First-principles data

* isolated neutral Ne–Ni atom pair, lowest state identified, spin-unrestricted SCF: scalar-relativistic r²SCAN ⟨S^2⟩ at 1.6 Å separation 2.02, ⟨S^2⟩ at 1.8 Å separation 2.01, ⟨S^2⟩ at 2 Å separation 2.01, ⟨S^2⟩ at 2.2 Å separation 2.01, ⟨S^2⟩ at 2.4 Å separation 2.01, ⟨S^2⟩ at 2.6 Å separation 2.01
* the gas-phase dissociative electron attachment e⁻ + Ru(CO)4(NCMe) → Ru(CO)4⁻ + MeCN, NCMe: acetonitrile: r²SCAN-D4//ωB97X-D3(BJ) (remark: not checked against measurements) 0 K thermochemical threshold energy -1.18 eV
* Ni2Si (dinickel silicide) (#62), (100) slab, outer planes as cut: Ni/Si/Si/Ni at depths of 0.0/0.2/0.6/0.8 Å, axes: 5.0 × 3.7 × 7.0 Å: r²SCAN+rVV10//rev-vdW-DF2 (remark: not checked against measurements) surface energy per unit area (at mid-range chemical potentials) 2.2 J/m2
* tris(N,N'-diisopropylformamidinato)yttrium adsorbed on α-cristobalite SiO2(101) with 4.9 single silanols per nm², coverage 0.61 per nm², intact: r²SCAN+rVV10 (remark: this method missed its lab check) adsorption energy (negative if bound) -1.21 eV
* HfZrO4 (P-1), Au on Zr's site, an ordered alloy: G₀W₀@r²SCAN + r²SCAN relaxation energies (remark: spin-orbit coupling matters here, and is left out; less sure for a partly filled d or f shell; the host's gap may be too narrow; not converged with the cell's size; not checked against measurements) double acceptor level (2-/-) above Ev 3.25 eV, triple acceptor level (3-/2-) above Ev 3.78 eV
* pseudomorphic Al film on Au(100): DFT (PBEsol) (remark: the same calculation in r2SCAN+rVV10 missed its lab check on wetting) differential formation energy per atom of monolayer 1, unstrained bulk metal reference (wetting if negative) -0.28 eV, film growth energy per atom for monolayer 2, referenced to the relaxed bulk metal -0.16 eV, film growth energy per atom for monolayer 3, referenced to the relaxed bulk metal 0.05 eV, excess surface energy of the monolayer-covered substrate over the bare substrate, bulk-metal reference -0.55 J/m2, first-layer binding energy per atom with respect to isolated gas-phase atoms (positive if bound) 4.09 eV, subsurface burial energy of the first monolayer, per atom (negative if burial is favored) -0.78 eV
* an O vacancy with added H and F near the interface of amorphous HfO2 on amorphous InGaZn4O7, 0.2 Å into the amorphous HfO2 from interface 1: HISS (remark: one site in one model; the defect moves or rebonds away from this site; a lower structure may be missing; includes a wider rearrangement of the stack; not checked against measurements) passivation reaction energy (negative if exothermic) exchanging atoms with H2 molecules and F2 molecules, Fermi level at mid-gap of amorphous InGaZn4O7 -4.45 eV, passivation reaction energy (negative if exothermic) from HF (Fermi level at mid-gap of amorphous InGaZn4O7) -1.41 eV
* Zn-Nb co-doped wurtzite GaN with 4.17% Zn and 2.08% Nb on the cation sites, cell and ions relaxed to zero stress, single Ga45Zn2NbN48 SQS cell: HSE06 hybrid DFT (remark: not checked against measurements) squared thickness-mode coupling factor k_t² 1.7 %
* bare Ru(0001), surface Ru atom (bonded to H and 9 Ru, and to N of the adsorbate; 0.1 Å above the adsorbate-free surface's top heavy atom) beside the adsorbed product of the step NH3 → NH2* + H* (NH3 dissociates at a bond to H), coverage 0.99 per nm²: r²SCAN+rVV10 (remark: the product may have lower forms) interatomic distance between bonded Ru and H atoms 1.86 Å, minimum Ru–Ru bond length 2.61 Å, largest bond length d(Ru–Ru) 2.77 Å, Ru–N bond length to the adsorbate 2.11 Å
* amorphous ternary oxide containing indium and gallium in a mole ratio of 1 to 1, O atom (bonded to 1 In and 2 Ga; 3.65 Å from the defect) at interstitial H (charge +1; as a hydroxyl; nearest metals In at 2.6 Å, In at 2.7 Å, Ga at 2.8 Å, In at 2.8 Å and Ga at 2.9 Å): LAK on r²SCAN geometries (remark: such values missed their lab check; a learned potential made the glass) ¹⁷O NMR quadrupolar coupling parameter C_Q 3.49 MHz
* H_i in a-In2O3, realization no. 7 of the 180-atom cell: r2SCAN meta-GGA (remark: a learned potential made the glass; the activation energy is too high, to judge by measurements) long-range migration barrier from the lowest-energy site, charge state +1 1.49 eV
* O at the Σ19 (116)[1-10] symmetric tilt grain boundary in bcc Mo, one solute atom per 0.61 nm²: r2SCAN meta-GGA (remark: this method missed its lab check) segregation energy at the most stable site, relative to an interstitial site in bulk Mo (negative = favorable segregation) -2.74 eV